Crystal & Symmetry & Method & Result \\
\hline
KCuO₂ & Cmcm, orthorhombic & r²SCAN & conduction-band Fröhlich electron–phonon coupling constant 3.56; electron polaron binding energy 138 meV; electron polaron mass 4.1 m₀; valence-band Fröhlich constant 5.30; polaron binding energy Ep (holes) 208 meV; ⟨ħω_LO⟩ 38 meV \\
La2MgSiO6 & R-3 & r²SCAN & conduction-band Fröhlich electron–phonon coupling constant 2.63; electron polaron binding energy 183 meV; electron polaron mass 1.6 m₀; valence-band Fröhlich constant 3.99; polaron binding energy Ep (holes) 284 meV; m_pol (holes) 5.9 m₀ \\